Computed values

clean (-111) surface of HfO2 in the monoclinic phase, band of the antisymmetric N-C stretch of CH3 bonded to N (mixed with the rock of CH3 bonded to N; the lower in wavenumber of 2 such; one mode per cell) at the reacting site after the step SiMe2(NMe2)2 → SiMe2(NMe2)* + NMe2*, 1.3 nm² supercell
functional: r2SCAN+rVV10
remark: the product may have lower forms
d_avg of the bonds involved in the stretching mode: 1.478 Å
Cartesian force constant of the bonded pair projected onto the bond axis: 17.4 eV/Å²
share of the assigned vibration in the band: 60 %

hydroxylated (001) surface of monoclinic ZrO2 with 7.5 bridging OH groups per nm², surface O atom (bonded to 2 Zr, and to Hf of the adsorbate; 0.1 Å below the adsorbate-free surface's top heavy atom; one of 2 alike) beside the adsorbed product of the step O-H* + O-Hf(NEtMe)3* → (O)2Hf(NEtMe)2* + HNEtMe (earlier: Hf(NEtMe)4 binds at O-H and loses NEtMe as HNEtMe), θ = 0.93 nm⁻²
functional: r2SCAN+rVV10
remark: the product may have lower forms
shortest O-Zr bond distance: 2.06 Å
longest O–Zr bond: 2.16 Å
bond length between surface O and adsorbate Hf: 2.04 Å

Si-doped BAs (F-43m, 6.25% of B sites substituted, 2.3×10²¹ cm⁻³), periodic dopants in charge state q = 0, undoped lattice parameters from r2SCAN
functional: r2SCAN
remark: not checked against measurements
mean Δa/a_0 (free cell): 0.994 %
dopant-induced linear strain normalized to dopant density: 4.36 Å^3
calculated ΔE_g from dopant-induced strain only: 0.031 eV

4H-SiC (space group P63mc), B on C's site next to Mg on Si's site, 4H polytype, charge 0, spin 1/2, on the hexagonal site of Si and the quasi-cubic site of C, about C1 symmetry, nucleus: C with 3 Si at 1.83 to 1.85 Å and 1 Mg at 2.07 Å, 3.43 Å from the atom with the most spin
functional: HSE06
remark: this charge is never the stable one
principal ¹³C hyperfine coupling constant of smallest magnitude: 1.54 MHz
¹³C hyperfine tensor eigenvalue with the second-largest absolute value: 2.00 MHz
largest-magnitude principal value of the ¹³C hyperfine tensor: 34.4 MHz
core contribution to A_iso(¹³C): -12.6 MHz